[r2SCAN with HSE06 band edges] CsNbB2O6 (#31), point defect Ti_Nb, in the growth that favours it most: midgap formation energy = 0.84 eV
[r2SCAN with HSE06 band edges] La2MgNiO6 (R-3), Cr on Ni's site, in the growth that favours it most: midgap formation energy = -0.09 eV
[r2SCAN with HSE06 band edges] distorted-rutile NbO2 (#88), point defect F_O, site 16f at 0.12 0.02 0.75, in the growth that favours it most (remark: further charges may be stable; The perfect crystal gains by a distortion that a defect or a carrier set off in another calculation, so it is probably unstable at 0 K, and these numbers are for the undistorted form): midgap formation energy = 0.12 eV
[r2SCAN with HSE06 band edges] InNbO4 (#12), point defect Ni_Nb, in the growth that favours it most (remark: further charges may be stable): midgap formation energy = 3.52 eV
[r2SCAN with HSE06 band edges] Hf3GeO8 (#121), point defect N_O, site 8i at 0.21 0.21 0.41, in the growth that favours it most: midgap formation energy = 1.96 eV
[r2SCAN with HSE06 band edges] KErO2 (R-3m), Cl on O's site, in the growth that favours it most (remark: further charges may be stable): midgap formation energy = 1.58 eV
[r2SCAN with HSE06 band edges] chalcopyrite ZnSnN2, point defect O_N, in equilibrium with the phases into which the crystal would decompose (remark: further charges may be stable): midgap formation energy = -0.31 eV
[r2SCAN with HSE06 band edges] La3ONS2 (#12), point defect P_S, site 4i at 0.37 0 0.52, in the growth that favours it most: midgap formation energy = 1.24 eV
[r2SCAN with HSE06 band edges] Zn4P6ON12 (#217), point defect O_N, in equilibrium with the phases into which the crystal would decompose: midgap formation energy = 0.71 eV
[r2SCAN with HSE06 band edges] Bi3InMo2O12 (#15), point defect Pb_Bi, site 4e at 0 0.16 0.25, in the growth that favours it most: midgap formation energy = 0.40 eV
[r2SCAN with HSE06 band edges] Ba2LaNbO6 (#12), point defect W_Nb, in the growth that favours it most (remark: further charges may be stable): midgap formation energy = -1.11 eV
[r2SCAN with HSE06 band edges] AgSbF6 (#206), point defect Ge_Sb, in the growth that favours it most (remark: further charges may be stable): midgap formation energy = -0.35 eV